Calculated properties

BN [P$\bar{6}$m2], 2D sheet, 2 layers / LDA (remark: doubtful) / CBM effective mass: 0.49 m_e
Mo4SSe7 [Cm], sheet, 2 layers / r²SCAN+rVV10 / CBM effective mass: 0.55 m_e
vanadium niobium oxide (V$_3$NbO$_{10}$) [Amm2] / SCAN / CBM effective mass: 1.48 m_e
BiSbS3 [P21/m], sheet, 1 layer / LDA / CBM effective mass: 0.16 m_e
ordered Mo$_{0.75}$W$_{0.25}$O$_3$ [P1] / PBE+rVV10L+U / CBM effective mass: 0.82 m_e
cadmium aluminum sulfide (CdAl$_2$S$_4$) [C2] / PBEsol / CBM effective mass: 0.27 m_e
ordered InSe$_{0.5}$S$_{0.5}$ [P3m1], 2D sheet, 1 layer / vdW-DF-C09 / CBM effective mass: 0.21 m_e
tetragonal SrSnO$_3$ / PBE / CBM effective mass: 0.29 m_e
1T-SnSe2 [P-3m1] / PBE+D3(BJ) / CBM effective mass: 0.26 m_e [experiment: electron mass 2.9 m_e (trigonal, density-of-states)]
ordered PbGe$_3$S$_{1.5}$Se$_{2.5}$, 2D sheet / LDA (remark: doubtful: the k-points may have missed a band edge, or a crossing of bands) / CBM effective mass: 0.17 m_e
cadmium indium sulfide (CdIn$_2$S$_4$) [I$\bar{4}$] / r²SCAN / CBM effective mass: 0.22 m_e [experiment: CdIn2S4 (phase not stated): electron mass 0.19 m_e (70 to 500 K, Hall and Seebeck effects)]
InGaBAl$_3$P$_6$ [Cm] / rSCAN / CBM effective mass: 0.27 m_e
InGa3Se4 [Cm], sheet, 1 layer / LDA / CBM effective mass: 0.15 m_e
ordered Hf$_{0.5}$Zr$_{1.5}$O$_2$STe [P1] / PBE / CBM effective mass: 0.91 m_e
CsKAgBiI$_2$Br$_4$ [I$\bar{4}$m2] / PBEsol / CBM effective mass: 0.25 m_e
MnCdV2O7 [C2] / r²SCAN+rVV10 / CBM effective mass: 1.93 m_e
Al$_4$In$_2$PAs$_5$ [Pm] / WC / CBM effective mass: 0.09 m_e
ordered Sc$_{0.5}$In$_{0.5}$N [C2/m] / PBE (remark: doubtful) / CBM effective mass: 0.79 m_e
Ga4Al2P3N3 [C222] / r²SCAN / CBM effective mass: 0.19 m_e
rutile HfO2 [P42/mnm] / LAK / CBM effective mass: 0.78 m_e
ordered Zr$_{0.5}$Ti$_{0.5}$SnS$_4$ [P2] / PBE+D3(BJ) (remark: doubtful: the gap is so narrow that the bands may be inverted) / CBM effective mass: 0.69 m_e
SnSi$_2$Ge$_3$ [I$\bar{4}$m2] / PBEsol (remark: doubtful: the gap is so narrow that the bands may be inverted) / CBM effective mass: 0.13 m_e
magnesium cadmium zinc oxide (MgCdZnO$_3$) [Cm] / PBEsol / CBM effective mass: 0.17 m_e
scandium aluminum oxide (ScAl$_3$O$_6$) [R3] / PBEsol / CBM effective mass: 2.37 m_e
GaAl5SbAs5 [Pm] / PBE / CBM effective mass: 0.12 m_e
ordered BiSbSe$_{1.5}$S$_{0.5}$Te [Pm], 2D sheet, 2 layers / PBE+D3 / CBM effective mass: 0.11 m_e
SnCSi$_{10}$ [C222] / optB88-vdW (remark: doubtful: the gap is so narrow that the bands may be inverted) / CBM effective mass: 0.25 m_e
calcium cadmium iodide (CaCdI$_4$) [P2/m] / PBE+D3(BJ) / CBM effective mass: 0.62 m_e
ordered AlTe$_{0.5}$Se$_{0.5}$ [R3m], 2D sheet, 2 layers / PBE+D3(BJ) / CBM effective mass: 0.43 m_e
indium gallium selenide (In$_5$GaSe$_6$) [Cm] / PBE+D3(BJ) / CBM effective mass: 0.07 m_e
Mg$_6$As$_2$BiSb [Fmm2] / SCAN / CBM effective mass: 0.10 m_e
zirconium sulfide (ZrS$_2$) [Pca2$_1$] / PBE / CBM effective mass: 0.82 m_e